At the r²SCAN+rVV10 level, TmIn₃(110) (Pm-3m) deposited on Sr₂B₂O₅(001) (P2₁/c) (remark: this method failed a lab check: work of separation) shows a work per unit area to separate the interface into two free surfaces of 0.95 J/m2.

At the r²SCAN+rVV10 level, BN(0001) (P6₃/mmc) deposited on SiGe(110) (F-43m) shows a work per unit area to separate the interface into two free surfaces of 0.26 J/m2, a shortest interatomic distance across the interface of 3.40 Å and a potential step due to the interface dipole of -0.34 eV.

According to r²SCAN+rVV10, AlInAs₂(112) (P-4m2) [zincblende (110)] deposited on ZnSnP₂(110) (I-42d), fit 4 has a reversible work per unit area to separate the interface into two free surfaces of 1.76 J/m2, a shortest interatomic distance across the interface of 2.36 Å and an interface dipole barrier of -0.17 eV.

According to r²SCAN+rVV10, Fe(100) (Im-3m) deposited on BaTiO₃(100) (P4mm) (remark: this method failed a lab check: work of separation) has a work per unit area to separate the interface into two free surfaces of 2.89 J/m2.

At the r²SCAN+rVV10 level, As₂S₃(010) (P2₁/c) deposited on ScAlN₂(110) (Pmc2₁) [wurtzite (10-10)] shows a work per unit area to separate the interface into two free surfaces of 0.91 J/m2, a shortest interatomic distance across the interface of 1.84 Å and a potential step due to the interface dipole of 1.30 eV.

At the r²SCAN+rVV10 level, TiC(100) (Fm-3m) deposited on AgSbF₆(100) (Ia-3) (remark: this method failed a lab check: work of separation) shows a work per unit area to separate the interface into two free surfaces of 0.86 J/m2.

At the r²SCAN+rVV10 level, B₄C(010) (Cm) deposited on BaAgSb(10-12) (P6₃/mmc) shows a work per unit area to separate the interface into two free surfaces of 1.74 J/m2, a shortest interatomic distance across the interface of 2.21 Å and a potential step due to the interface dipole of 0.99 eV.

According to r²SCAN+rVV10, Ca₂SiO₄(100) (Pnma) deposited on KTbS₂(10-14) (R-3m) has a work per unit area to separate the interface into two free surfaces of 0.69 J/m2, a shortest interatomic distance across the interface of 2.37 Å and a potential step due to the interface dipole of -1.30 eV.

At the r²SCAN+rVV10 level, Fm-3m Al(111) on I4/mmm Ba2HfS4(001) (remark: this method failed a lab check: work of separation) shows a work per unit area to separate the interface into two free surfaces of 0.70 J/m2.

At the r²SCAN+rVV10 level, the interface between Os(0001) and MoN-terminated MoN(11−20) (δ-MoN type) shows a reversible work per unit area to separate the interface into two free surfaces of 4.46 J/m2, a work of adhesion (limited to the metal's work of cohesion) of 4.46 J/m2, a θ_c of 77 deg and an interfacial separation of 2.04 Å.

At the r²SCAN+rVV10 level, Ag(100) (Fm-3m) deposited on 4H SiC(10-10) (remark: this method failed a lab check: work of separation) shows a work per unit area to separate the interface into two free surfaces of 2.11 J/m2.

At the r²SCAN+rVV10 level, Cu(100) (Fm-3m) deposited on Ti₃AlC(100) (Pm-3m) shows a work per unit area to separate the interface into two free surfaces of 3.06 J/m2, a shortest interatomic distance across the interface of 1.99 Å and a work function of Cu minus that of Ti₃AlC of 0.10 eV.

According to r²SCAN+rVV10, LaB₆(111) (Pm-3m) deposited on As₂Te₃(100) (C2/m) (remark: this method failed a lab check: work of separation) has a work per unit area to separate the interface into two free surfaces of 0.38 J/m2.

At the r²SCAN+rVV10 level, I4/mmm K2MgH4(001) on Fm-3m CsH(100) shows a work per unit area to separate the interface into two free surfaces of 0.16 J/m2, a shortest interatomic distance across the interface of 3.01 Å and a potential step due to the interface dipole of 0.31 eV.

At the r²SCAN+rVV10 level, Ni₂Si(001) (Pnma) deposited on Bi₂Ti₄O₁₁(100) (C2/c) (remark: this method failed a lab check: work of separation) shows a work per unit area to separate the interface into two free surfaces of 1.37 J/m2.

At the r²SCAN+rVV10 level, CrB(111) (Cmcm) deposited on Ti₃B₄(001) (Immm) shows a work per unit area to separate the interface into two free surfaces of 4.08 J/m2, a shortest interatomic distance across the interface of 2.08 Å and a work function of CrB minus that of Ti₃B₄ of 1.32 eV.

At the r²SCAN+rVV10 level, ZrCoBi(110) (F-43m) deposited on La₂Hf₂O₇(110) (Fd-3m) shows a work per unit area to separate the interface into two free surfaces of 1.00 J/m2, a shortest interatomic distance across the interface of 2.03 Å and a potential step due to the interface dipole of 1.29 eV.

According to r²SCAN+rVV10, F-43m ZnS(110) on P63mc AlN(11-20) has a work per unit area to separate the interface into two free surfaces of 1.03 J/m2, a shortest interatomic distance across the interface of 1.95 Å and a potential step due to the interface dipole of 0.64 eV.

At the r²SCAN+rVV10 level, Pt(111) (Fm-3m) deposited on WTe₂(001) (Pmn2₁) shows a work per unit area to separate the interface into two free surfaces of 1.51 J/m2, a shortest interatomic distance across the interface of 2.47 Å and a work function of Pt minus that of WTe₂ of 1.14 eV.

At the r²SCAN+rVV10 level, Ag(111) on W-ended WC(0001) (tungsten carbide structure) shows a reversible work per unit area to separate the interface into two free surfaces of 2.89 J/m2, a work of adhesion (limited to the metal's work of cohesion) of 2.48 J/m2, a θ_c of 0 deg and an interfacial separation of 2.50 Å.

At the r²SCAN+rVV10 level, Fd-3m MgAl2O4(111) on Pnma LaBO3(011) shows a work per unit area to separate the interface into two free surfaces of 2.81 J/m2, a shortest interatomic distance across the interface of 1.75 Å and a potential step due to the interface dipole of -0.56 eV.

According to r²SCAN+rVV10, CdSnAs₂(110) (I-42d) deposited on RbO(001) (Immm) has a work per unit area to separate the interface into two free surfaces of 0.43 J/m2, a shortest interatomic distance across the interface of 3.53 Å and a potential step due to the interface dipole of 3.10 eV.

According to r²SCAN+rVV10, CuPd(110) on RuO2(110) (rutile structure) has a reversible work per unit area to separate the interface into two free surfaces of 1.82 J/m2, a work of adhesion (limited to the metal's work of cohesion) of 1.82 J/m2, a θ_c of 94 deg and an interfacial separation of 1.54 Å.

At the r²SCAN+rVV10 level, MnTiO₃(01-12) (R-3) deposited on HfO₂(011) (Pbca) shows a work per unit area to separate the interface into two free surfaces of 1.93 J/m2, a shortest interatomic distance across the interface of 1.90 Å and a potential step due to the interface dipole of -0.23 eV.

At the r²SCAN+rVV10 level, LaRu₂(100) (Fd-3m) deposited on Sb₂Se₃(100) (Pnma) (remark: this method failed a lab check: work of separation) shows a work per unit area to separate the interface into two free surfaces of 2.95 J/m2.

According to r²SCAN+rVV10, InGaP₂(001) (P-4m2) [zincblende (100)] deposited on TiS₂(0001) (P-3m1) has a work per unit area to separate the interface into two free surfaces of 0.35 J/m2, a shortest interatomic distance across the interface of 2.45 Å and a potential step due to the interface dipole of -0.64 eV.

At the r²SCAN+rVV10 level, YbIn(100) (Pm-3m) deposited on SrWO₄(001) (I4₁/a) (remark: this method failed a lab check: work of separation) shows a work per unit area to separate the interface into two free surfaces of 2.04 J/m2.

At the r²SCAN+rVV10 level, the interface between CuZn(110) and MoSi₂(110) (molybdenum disilicide type) shows a reversible work per unit area to separate the interface into two free surfaces of 2.95 J/m2, a work of adhesion (limited to the metal's work of cohesion) of 2.95 J/m2, a θ_c of 34 deg and an interfacial separation of 2.15 Å.

According to r²SCAN+rVV10, As(0001) (R-3m) deposited on CdAs₂O₆(10-11) (P-31m) (remark: this method failed a lab check: work of separation) has a work per unit area to separate the interface into two free surfaces of 0.47 J/m2.

At the r²SCAN+rVV10 level, the interface between Cr(110) and Al₂SiO₅(101) (andalusite type) (remark: this method failed a lab check: a work of adhesion's change between two substrates) shows a reversible work per unit area to separate the interface into two free surfaces of 1.51 J/m2, a work of adhesion (limited to the metal's work of cohesion) of 1.51 J/m2 and a θ_c of 121 deg.

At the r²SCAN+rVV10 level, AlAs(100) (F-43m) deposited on ZnIn₂Te₄(100) (I-4) shows a work per unit area to separate the interface into two free surfaces of 1.40 J/m2, a shortest interatomic distance across the interface of 2.40 Å and a potential step due to the interface dipole of 0.65 eV.

At the r²SCAN+rVV10 level, I4/mmm VNi3(112) on Pm-3m LaPd3(111) shows a work per unit area to separate the interface into two free surfaces of 3.36 J/m2, a shortest interatomic distance across the interface of 2.44 Å and a work function of VNi₃ minus that of LaPd₃ of 1.33 eV.